Calculated properties

formula, symmetry, system, functional, remark, result
zinc-blende ZnS, F-43m, "Si on Zn's site next to a vacancy of Zn, in the lowest form on its migration path", DFT-HSE06, not checked against measurements, relaxation volume (charge 0) -8.2 Å³
C, Fd-3m, "Mg on C's site next to Si on C's site, in its lowest form at each charge", DFT-HSE06, -, "relaxation volume (charge -1, Fermi level at the valence band top) 16.5 Å³; relaxation volume (charge -1, Fermi level at the conduction band bottom) 15.7 Å³; slope of the formation energy with tensile biaxial strain in the (001) plane (charge -1, Fermi level at the valence band top, minimum over orientations) -885 meV/%; slope of the formation energy with tensile biaxial strain in the (001) plane (charge -1, Fermi level at the valence band top, maximum over orientations) -795 meV/%; slope of the formation energy with tensile strain under uniaxial stress along [110] (charge -1, Fermi level at the valence band top, minimum over orientations) -503 meV/%; slope of the formation energy with tensile strain under uniaxial stress along [110] (charge -1, Fermi level at the valence band top, maximum over orientations) -284 meV/%"
ZrSi2, Cmcm, "interstitial S, most stable site, S takes a site of Si and pushes that atom out, S next to 3 Si and 4 Zr, host Si displaced off the lattice sites", DFT-r2SCAN, "rough, from a coarse k-mesh", relaxation volume 17.4 Å³
alpha-quartz SiO₂, -, "silicon–oxygen divacancy, most stable configuration of each charge state", DFT-HSE06, depends on the cell's size; not checked against measurements, "relaxation volume (charge -1, Fermi level at the valence band top) -23.8 Å³; relaxation volume (charge -1, Fermi level at the conduction band bottom) -40.7 Å³"